Rb2NbSeBrCl4 in I4mm by PET-MAD-S 1.6 (machine-learned potential) → K0 15 GPa
VRuIr6 in P4/mmm by MACE-MPA-0 (machine-learned potential) → K0 393 GPa
CoAl2 in Cmcm by HSE12s → K0 155 GPa
Ti2ZrC in C2/m by DFT-HSE06 → K0 126 GPa